Computed values

Task: estimate the DFT (r2SCAN) result for an added O atom (bonded to 5 Ta at 2.11 to 2.54 Å; in the electrode's outer plane) at O on N's site (in the electrode's outer plane) in a stack of monoclinic HfO2(001) between TaN(001) electrodes (remark: one small model of the interface; the stack has a lower, rebuilt form).
Answer: oxygen net charge from Bader partitioning of the ground-state density -1.37 e

Q: What does DFT (r2SCAN) give for O interstitial at the (111) CTB in copper in Fm-3m, no. 225?
A: The QTAIM charge of O at the energetically most favorable site in the fault is -1.16 e, the shortest interatomic distance from O at its lowest-energy position in the fault is 1.954 angstrom, the Bader charge on O in the bulk-like region far from the fault is -1.17 e, the nearest-neighbor distance of O far from the fault is 1.964 angstrom and the relaxation volume at a bulk-like site far from the fault plane is 11.6 Å^3.

Q: What does r2SCAN on r2SCAN+rVV10 geometries give for a surface O atom (bonded to 2 La, and to Hf of the adsorbate; 0.3 Å below the adsorbate-free surface's top heavy atom) beside the adsorbed product of the step O-H* + Hf(NMe2)4 → O-Hf(NMe2)3* + HNMe2 on hydroxylated hexagonal La2O3(0001) (10.0 OH/nm²) (adsorbed at an areal density of 0.83/nm²) (remark: one of several forms of this termination; the surface is metastable, as it has a lower form; the product may have lower forms; a little less sure, as it converged slowly)?
A: The Bader charge on O in the core-hole state, including the charge of the hole is -0.81 e.

Q: What does r2SCAN on r2SCAN+rVV10 geometries give for an O atom (bonded to H and O; donating an H bond to O) of intact adsorbed H2O2 on bare non-crystalline InGaZnO4 (adsorbed at an areal density of 0.86/nm²) (remark: one small patch, and a learned potential made the glass; at best metastable, as a reacted form is lower)?
A: The atoms-in-molecules (AIM) charge on O in the ground state is -0.67 e.

Q: What does r2SCAN on r2SCAN+rVV10 geometries give for a surface O atom (bonded to 3 In; 0.4 Å below the surface's top heavy atom; one of 3 alike) of clean bixbyite In2O3(111) surface?
A: The atoms-in-molecules (AIM) charge on O in the ground state is -1.24 e and the Bader charge on O in the core-hole state, including the charge of the hole is -0.79 e.

Task: estimate the DFT (r2SCAN) result for N in an interstitial position (N_i) in low quartz (silica) (q = -1).
Answer: average Bader charge of 3 O atoms 2.8 Å from the defect center -1.62 e, O Bader charge (one atom, 3.0 Å from the defect center) -1.60 e, average Bader charge of 2 O atoms 3.2 Å from the defect center -1.62 e, average Bader charge of 2 O atoms 3.3 Å from the defect center -1.62 e, Si Bader charge (one atom, 3.5 Å from the defect center) 3.22 e and O Bader charge (one atom, 4.1 Å from the defect center) -1.60 e

Q: What does DFT (r2SCAN) give for H in an interstitial position next to C replacing O (H_i–C_O) in monoclinic zirconium dioxide (O site (3 × Zr, 2.05–2.16 Å), q = +1)?
A: The O Bader charge (one atom, 3.6 Å from the defect center) is -1.31 e, the Zr Bader charge (one atom, 3.6 Å from the defect center) is 2.66 e, the O Bader charge (one atom, 4.2 Å from the defect center) is -1.35 e, the O Bader charge (one atom, 4.6 Å from the defect center) is -1.34 e and the O Bader charge (one atom, 4.8 Å from the defect center) is -1.35 e.

Q: What does DFT (r2SCAN) give for Si replacing Zn next to Cu replacing Zn (Si_Zn–Cu_Zn) in zincite (zinc oxide) (q = +1)?
A: The O Bader charge (one atom, 1.2 Å from the defect center) is -1.50 e, the Bader charge on a single O atom at 2.4 Å from the defect centre, the lower of 2 distinct values there is -1.49 e, the partial charge q from Bader analysis of one O atom 2.4 Å away from the defect center, the higher in signed value of 2 types there is -1.24 e, the O Bader charge (one atom, 2.5 Å from the defect center) is -1.25 e, the O Bader charge (one atom, 2.6 Å from the defect center) is -1.49 e and the Zn Bader charge (one atom, 2.9 Å from the defect center) is 1.29 e.

Task: estimate the r2SCAN on r2SCAN+rVV10 geometries result for a surface O atom (bonded to 2 Hf, and to C of the adsorbate; 0.9 Å below the adsorbate-free surface's top heavy atom) beside intact adsorbed butanal on hydroxylated (-111) surface of monoclinic HfO2 with 2.3 terminal and 2.3 bridging OH groups per nm² (adsorbed at an areal density of 0.76/nm²) (remark: a bond of the surface opens).
Answer: atoms-in-molecules (AIM) charge on O in the ground state -1.25 e and Bader charge on O in the core-hole state, including the charge of the hole -0.76 e

Task: estimate the DFT (r2SCAN) result for Si replacing Al (Si_Al) in corundum (aluminum oxide) (q = -1).
Answer: average Bader charge of 3 O atoms 1.7 Å from the defect center -1.69 e, average Bader charge of 3 O atoms 2.6 Å from the defect center -1.64 e, average Bader charge of 3 Al atoms 2.9 Å from the defect center 2.51 e, average Bader charge of 2 Al atoms 3.0 Å from the defect center 2.49 e, average Bader charge of 3 O atoms 3.1 Å from the defect center -1.68 e and Al Bader charge (one atom, 3.1 Å from the defect center) 2.52 e

Task: estimate the r2SCAN on r2SCAN+rVV10 geometries result for an O atom (bonded to 3 Ti of the surface) of adsorbed atomic O on TiN(111), with a full layer of O in the places of the next N, and H on one O in three (coverage 1.08 per nm²) (remark: an idealized termination; a bond of the surface opens).
Answer: atoms-in-molecules (AIM) charge on O in the ground state -1.22 e, Bader charge on O in the core-hole state, including the charge of the hole -0.78 e and number of electrons gained by the adsorbate on core-hole formation from Bader analysis, which overestimates the charge transfer 0.57

Q: What does r2SCAN on r2SCAN+rVV10 geometries give for an O atom (bonded to C, and to Mg of the surface; O-C 1.24 Å, O-surface Mg 2.10 Å) of intact adsorbed W(CO)6 on pristine MgO (100) facet (adsorbed at an areal density of 0.71/nm²)?
A: The atoms-in-molecules (AIM) charge on O in the ground state is -1.27 e, the Bader charge on O in the core-hole state, including the charge of the hole is -0.77 e and the number of electrons gained by the adsorbate on core-hole formation from Bader analysis, which overestimates the charge transfer is 0.21.

Task: estimate the r2SCAN on r2SCAN+rVV10 geometries result for an O atom (bonded to H and C, and to Al of the surface) of intact adsorbed EtOH on pristine AlN (10-10) facet (adsorbed at an areal density of 1.08/nm²) (remark: at best metastable, as a reacted form is lower).
Answer: atoms-in-molecules (AIM) charge on O in the ground state -1.31 e, Bader charge on O in the core-hole state, including the charge of the hole -0.84 e and number of electrons gained by the adsorbate on core-hole formation from Bader analysis, which overestimates the charge transfer 0.19

Q: What does DFT (r2SCAN) give for O in an interstitial position (O_i) in ruthenium aluminide in Pm-3m, no. 221 (CsCl-type, supercell with 108 lattice sites)?
A: The Bader charge on O is -1.42 e, the shortest O-Al interatomic distance is 1.81 angstrom, the number of atoms in the first coordination shell around O is 6, the V_rel is 7.8 Å^3, the minimum eigenvalue of the force-dipole tensor is 9.2 eV and the intermediate eigenvalue of the elastic dipole tensor is 9.2 eV.

Q: What does r2SCAN on r2SCAN+rVV10 geometries give for an O atom (in C6O6W; bonded to C; 4.3 Å above the adsorbate-free surface's top heavy atom; one of 4 alike) of reacted W(CO)6 (turned into C6H2NO6W (with NH2 from the slab, on Si)) on β-Si3N4(0001) with 6.0 NH2 and 6.0 NH per nm² (coverage 0.67 per nm²) (remark: other products may be lower)?
A: The atoms-in-molecules (AIM) charge on O in the ground state is -1.16 e, the Bader charge on O in the core-hole state, including the charge of the hole is -0.69 e, the number of electrons gained by the adsorbate on core-hole formation from Bader analysis, which overestimates the charge transfer is 0.11 and the range (max − min) of O 1s shifts over like atoms in the initial-state approximation is 0.22 eV.

Task: estimate the DFT (r2SCAN) result for H in an interstitial position next to a vacant O site (H_i–Va_O) in α-quartz germania in P3121, no. 152 (charge +1, atom: O with 1 H at 1.01 Å and 2 Ge at 1.87 to 1.95 Å, 1.0 Å from the defect) (remark: the vacancy's electrons may be shared out unevenly).
Answer: QTAIM atomic charge of O in the ground state -1.29 e and change in O Bader charge relative to the perfect crystal -0.03 e